compound, space group, case, method, remark, result
zinc-blende GaP, F-43m, "vacancy of P, charge +2, spin 1/2, about C3v symmetry, nucleus: Ga with 4 P at 2.35 to 2.39 Å, 3.66 Å from the atom with the most spin, mean of 3 alike", DD-PBE0 on HSE06 geometries, this charge is never the stable one; the isotropic part lacks core polarization, gallium-69 contact hyperfine constant 12.9 MHz; ⁶⁹Ga anisotropic hyperfine parameter b (A∥ = a + 2b) 1.47 MHz
F/InP(110) with 1.4 F atoms nm⁻² adsorbed on the originally clean surface, -, simulation cell with a 1.47 nm² cross-section parallel to the surface, r2SCAN+rVV10, this method missed its lab check on level shifts, valence band maximum of the slab's upper half relative to vacuum -5.80 eV; LUMO level of the upper half of the slab relative to vacuum -4.33 eV
Mo, Im-3m, "P migration by the interstitial mechanism, under 1 bar each of PH3 and H2, as if the solution stayed dilute and no compound formed", RPBE + harmonic transition-state theory on rescaled r2SCAN geometries and vibrations, not checked against measurements; the barrier differs much at the rougher settings that chose the path, "log10 P (permeability in atoms/m/s, T = 100 °C) -32.0; log10 P (permeability in atoms/m/s, T = 400 °C) -7.8; log10 P (permeability in atoms/m/s, T = 800 °C) 3.5"
"amorphous Si40O70 (SiOₓ, x = 1.75)", -, "reaction Si-Si + HF → Si-F + H-Si of one molecule with one Si-Si bond, at one 2.32 Å bond picked as typical, with the attacked Si bonded to 3 O and 1 Si, and the leaving Si to 3 O and 1 Si at angles of 104°, 114° and 115° to the bond, in the product", r2SCAN+rVV10, the glass is a bond-switching model, Si(attacked)–Si(leaving) distance 3.86 Å; distance of the molecule's fluorine atom from the attacked silicon atom 1.58 Å; internuclear distance r from the transferred H to the F of the attacking molecule 4.34 Å; d(Si_leaving–H_transferred) 1.47 Å